{"compound": "MgSb₂F₈", "system": "neutral F vacancy defect (v_F) (site 3 of 3) in a sheet, 33-atom host supercell", "method": "r²SCAN", "vertical distance between the top and bottom atoms [Å]": 2.972, "average displacement of first-nearest-neighbor atoms away from the defect site [Å]": -0.019, "maximum host-atom displacement [Å]": 0.280}
{"compound": "CdZn2Se3", "system": "neutral Zn vacancy in a sheet, 36-atom cell", "method": "r²SCAN", "vertical distance between the top and bottom atoms [Å]": 3.423, "average displacement of first-nearest-neighbor atoms away from the defect site [Å]": 0.178, "maximum host-atom displacement [Å]": 0.381}
{"compound": "ordered Sb₂S₀.₅Te₂.₅", "system": "neutral Sb vacancy defect (v_Sb) (next to 2 S and 4 Te) in a sheet, 40-atom host supercell", "method": "GGA-PBEsol", "vertical distance between the top and bottom atoms [Å]": 7.418, "average displacement of first-nearest-neighbor atoms away from the defect site [Å]": -0.461, "maximum host-atom displacement [Å]": 2.610}
{"compound": "InSb₂Te₄", "system": "neutral In vacancy defect (v_In) in a sheet, 28-atom host supercell", "method": "r²SCAN", "vertical distance between the top and bottom atoms [Å]": 10.92, "average displacement of first-nearest-neighbor atoms away from the defect site [Å]": -0.082, "maximum host-atom displacement [Å]": 0.390}
{"compound": "trigonal boron monoselenide", "space_group": "P3̄m1", "system": "free-standing 2D crystal, 2-layer slab", "method": "HSE06+D3", "remark": "doubtful: the cell may not be fully relaxed", "vertical distance between the top and bottom atoms [Å]": 10.61, "average interlayer distance d [Å]": 7.097}
{"compound": "AgSeO₃", "system": "neutral O vacancy defect (v_O) (3-fold site) in a sheet, 20-atom host supercell", "method": "GGA-PBEsol", "vertical distance between the top and bottom atoms [Å]": 5.598, "average displacement of first-nearest-neighbor atoms away from the defect site [Å]": -0.322, "maximum host-atom displacement [Å]": 1.666}
{"compound": "ordered GaTe₀.₃₇₅Se₀.₆₂₅", "system": "Se-site As (As_Se) (site 1 of 5) in a sheet, doped with 10% arsenic", "method": "r²SCAN", "vertical distance between the top and bottom atoms [Å]": 4.958, "mean dopant–neighbour distance over the 3 closest atoms [Å]": 2.441, "change in the in-plane area per atom [%]": 0.793}
{"compound": "Bi₂Sb₄SeTe₈", "system": "neutral Se-on-Sb antisite defect (Se_Sb) (site 3 of 4) in a sheet, 30-atom host supercell", "method": "r²SCAN", "vertical distance between the top and bottom atoms [Å]": 7.731, "average displacement of first-nearest-neighbor atoms away from the defect site [Å]": 0.119, "maximum host-atom displacement [Å]": 0.775}